Calculated properties

triclinic SnV2(P2O7)2 [P1]
functional: r²SCAN+U
calculated least direct gap: 1.53 eV
calculated band gap with spin-orbit coupling: 1.52 eV

monoclinic Li3Mg2IrO6 [C2/m]
functional: hybrid DFT (HSE06)
calculated least direct gap: 1.60 eV